First-principles data

Within r2SCAN+SOC, Ga2PoSe4 [I4/m] is found to have a spin splitting of the valence band of 0.00 meV, a spin-splitting parameter α of the valence band of 0.00 eV Å, a spin splitting of the conduction band of 0.00 meV and a conduction band spin splitting parameter αc of 0.00 eV Å.
Within r2SCAN meta-GGA, CrMnNi2 intermetallic [I4/mmm] is found to have an average Cr Bader charge of 0.65 e, an average Mn Bader charge of 0.43 e and an average Ni Bader charge of -0.54 e.
rock-salt CsCl [Fm-3m] was studied in r2SCAN+rVV10, where its conduction-band effective mass equals 0.42 m_0.
Within r2SCAN+rVV10 shifted to the HSE06 gap, C7H5O2I [P21] is found to have a RI (long-wavelength limit) of 2.04, a high-frequency dielectric constant ε∞ of 4.15, a n(589 nm) of 2.20, a double refraction at long wavelengths of 0.549, a Δn at 589 nm of 0.685 and an Abbe number (νd) of 6.3.
Within r2SCAN+rVV10, ZrF4·3H2O [P21/c] is found to have a conduction-band effective mass along a of 3.1 m_0.
Within r2SCAN+rVV10 shifted to the HSE06 gap, Cs3Sn2I2Br5 [I4/mmm] is found to have an ordinary-ray index of refraction at a wavelength of 589 nm of 2.58 and a c-axis refractive index at 589 nm of 2.53.
Experimentally, Ba (Im-3m) has a bulk modulus of 9.81 GPa. Within r2SCAN meta-GGA, bcc elemental barium is found to have a bulk modulus B of 8 GPa.
KBa4Bi3O (potassium barium bismuth oxide) [I4/mcm] was studied in r2SCAN+rVV10, where its effective mass of holes in the a–b plane equals 2.3 m_0 and its c-axis hole mass mh,c equals 14 m_0.
NaAg2RuBr8 (sodium silver ruthenium bromide) [P2/m] was studied in r2SCAN+rVV10, where its zz component of the Na electric-field-gradient tensor in its principal axis system equals 0.41 ×10²¹ V/m², its η of the EFG at Na equals 0.40, its Na quadrupolar coupling constant CQ (absolute value) equals 1.03 MHz, its highest zero-field quadrupole resonance frequency of the Na nuclei equals 0.527 MHz, its zz component of the Ag electric-field-gradient tensor in its principal axis system equals -1.99 ×10²¹ V/m² and its η of the EFG at Ag equals 0.34.
CsK2AgCl4 (cesium potassium silver chloride) [Cmcm] was studied in r2SCAN+rVV10, where its cell volume per atom equals 31.3 Å^3/atom.
Within r2SCAN+SOC, C18H14CuN8O8S2 [P-1] is found to have a Cu orbital moment for magnetization along [1 −0.99 0.44] of 0.021 μ_B and a Cu orbital moment for magnetization along [1 0.93 0.18] of 0.025 μ_B.
MnRu2Zn intermetallic [P4/mmm] was studied in r2SCAN meta-GGA, where its n(Mn 3d) per atom summed over filled states equals 5.5, its Mn 3d-band center vs. EF (occupied states) equals -2.69 eV, its n(Ru 4d) per atom summed over filled states equals 7.5, its Ru 4d-band center vs. EF (occupied states) equals -2.34 eV, its n(Zn 3d) per atom summed over filled states equals 9.9 and its Zn 3d-band center vs. EF (occupied states) equals -6.95 eV.
VFe5Rh6 intermetallic [P2/m] was studied in r2SCAN meta-GGA, where its resistivity–mean free path product along the worst axis equals 23.5 ×10⁻¹⁶ Ω m² and its spin polarization of the current equals 44 %.
copper thiochromite [Pnma] was studied in r2SCAN meta-GGA, where its average Cu Bader charge equals 0.63 e, its average Cr Bader charge equals 1.41 e and its average S Bader charge equals -0.86 e.
HgTaS2 (mercury tantalum sulfide) [R-3m] was studied in r2SCAN+rVV10, where its cell volume per atom equals 21.4 Å^3/atom.
CaNiIr2Al4 intermetallic [R-3m] was studied in r2SCAN meta-GGA, where its shortest Ni–Al bond length equals 2.40 angstrom, its shortest Ir–Al bond length equals 2.50 angstrom and its shortest Ca–Al bond length equals 3.14 angstrom.
Within r2SCAN meta-GGA, Zr5In3Se [P63/mcm] is found to have a n(Zr 4d) per atom summed over filled states of 3.0, a Zr 4d-band center vs. EF (occupied states) of -1.73 eV, a n(In 5s) per atom summed over filled states of 1.2, an In 5s-band center vs. EF (occupied states) of -5.80 eV, a n(In 5p) per atom summed over filled states of 2.5 and an In 5p-band center vs. EF (occupied states) of -1.90 eV.
Ho3Ag4Sn4 intermetallic [Immm] was studied in r2SCAN meta-GGA, where its n(Ho 5d) per atom summed over filled states equals 2.1, its Ho 5d-band center vs. EF (occupied states) equals -2.30 eV, its n(Ag 4d) per atom summed over filled states equals 9.8, its Ag 4d-band center vs. EF (occupied states) equals -5.43 eV, its n(Sn 5s) per atom summed over filled states equals 1.4 and its Sn 5s-band center vs. EF (occupied states) equals -7.94 eV.
Ba3Fe2ScO9 (barium iron scandium oxide) [P-3m1] was studied in r2SCAN+U, where its average Ba Bader charge equals 1.58 e, its average Fe Bader charge equals 1.95 e, its average Sc Bader charge equals 2.06 e and its average O Bader charge equals -1.19 e.
ordered GaSe0.5S0.5 [P-3m1] was studied in HSE06 hybrid DFT, where its theoretical energy gap equals 2.14 eV.
La3Pd7P4 (lanthanum palladium phosphide) [C2/m] was studied in r2SCAN meta-GGA, where its n(La 5d) per atom summed over filled states equals 2.0, its La 5d-band center vs. EF (occupied states) equals -3.14 eV, its n(La 4f) per atom summed over filled states equals 0.2, its La 4f-band center vs. EF (occupied states) equals -2.25 eV, its n(Pd 4d) per atom summed over filled states equals 9.2 and its Pd 4d-band center vs. EF (occupied states) equals -3.31 eV.
Ac4Cu3GaO12 [Im-3m] was studied in r2SCAN meta-GGA, where its orbital-resolved DOS at EF for Cu 3d (eV⁻¹ per Cu atom) equals 0.17, its orbital-resolved DOS at EF for Ga 4s (eV⁻¹ per Ga atom) equals 0.013, its orbital-resolved DOS at EF for Ga 4p (eV⁻¹ per Ga atom) equals 0.003, its orbital-resolved DOS at EF for Ac 6d (eV⁻¹ per Ac atom) equals 0.001, its orbital-resolved DOS at EF for Ac 5f (eV⁻¹ per Ac atom) equals 0.002 and its orbital-resolved DOS at EF for O 2p (eV⁻¹ per O atom) equals 0.10.
RbPuO(AsO4) [C2/c] was studied in r2SCAN meta-GGA, where its c-axis hole mass mh,c equals 2.1 m_0.
CaZrSb2 (calcium zirconium antimonide) [R3m] was studied in r2SCAN+rVV10, where its orbital-resolved DOS at EF for Ca 3d (eV⁻¹ per Ca atom) equals 0.15, its orbital-resolved DOS at EF for Zr 4d (eV⁻¹ per Zr atom) equals 0.49, its orbital-resolved DOS at EF for Sb 5s (eV⁻¹ per Sb atom) equals 0.003 and its orbital-resolved DOS at EF for Sb 5p (eV⁻¹ per Sb atom) equals 0.17.